Simulation summary

Task: estimate the r²SCAN result for tetragonal La2Ir3PdGe4 in P-4m2.
Answer: absorption cross section per unit volume of a small sphere in water from 400 to 700 nm 21 μm²/μm³ and absorption cross section per unit volume of a small sphere in water from 700 to 1350 nm 5.5 μm²/μm³

Q: What does r²SCAN shifted to the HSE06 gap give for tetragonal Rb5Nb3OF18 in I4cm?
A: The direct absorption onset at α = 1 μm⁻¹ is 6.79 eV, the calculated absorption edge offset above E_g is 0.64 eV, the direct absorption onset at α = 10 μm⁻¹ is 6.88 eV, the absorption coefficient at 589 nm from direct transitions is 0.00 per μm and the ideal PCE at 0.5 μm absorber thickness (direct transitions only) is 0.0 %.

Q: What does r²SCAN give for orthorhombic ZrPdGa2 in Pnma?
A: The ρλ along the worst axis is 106 ×10⁻¹⁶ Ω m².

Q: What does r²SCAN give for SrCa12Ag6 in Im-3?
A: The average interband contribution to Im(ε) in the 800–2500 nm range is 34.

Q: What does r²SCAN+U give for tetragonal BaSrFe2O6 in P4/mmm?
A: The PDOS(E_F) of barium 5d orbitals per eV per atom of Ba is 0.003, the PDOS(E_F) of strontium 4d orbitals per eV per atom of Sr is 0.003, the PDOS(E_F) of iron 3d orbitals per eV per atom of Fe is 0.10 and the PDOS(E_F) of oxygen 2p orbitals per eV per atom of O is 0.18.

Q: What does r²SCAN give for monoclinic Hf4Ti2In3 in C2/m?
A: The DOS at E_F is 0.75 per eV per atom.

Q: What does HSE06 give for orthorhombic FrCeZnTe3 in Cmcm?
A: The calculated smallest direct band-gap energy E_g,dir is 2.29 eV.

Task: estimate the r²SCAN result for triclinic Ba2BiO4 in P1.
Answer: O 2p PDOS per atom integrated over occupied states 5.1 and occupied O 2p band centre relative to the VBM -2.99 eV

Task: estimate the r²SCAN+U result for BaMgTiF7 in P21/c.
Answer: main component V_zz of the EFG tensor at Ba -5.64 ×10²¹ V/m², Ba quadrupolar asymmetry parameter η_Q 0.60, abs(C_Q) for Ba 32.2 MHz, highest Ba NQR frequency 17.0 MHz, main component V_zz of the EFG tensor at Mg -0.84 ×10²¹ V/m² and Mg quadrupolar asymmetry parameter η_Q 0.31

Task: estimate the r²SCAN+rVV10 shifted to the HSE06 gap result for orthorhombic AgF2 in Cmce.
Answer: calculated absorption edge offset above E_g 0.12 eV, direct absorption onset at α = 10 μm⁻¹ 2.76 eV, absorption coefficient at 589 nm from direct transitions 0.00 per μm and ideal PCE at 0.5 μm absorber thickness (direct transitions only) 7.6 %

Task: estimate the r²SCAN result for orthorhombic Rh6Ga5 in Immm.
Answer: average net Bader charge per Rh atom -0.55 e and average net Bader charge per Ga atom 0.66 e

Task: estimate the r²SCAN result for CaCu9In2 in R-3m.
Answer: interband contribution to ε_2 at 3 eV 9.3 and interband contribution to ε_2 at 5 eV 5.2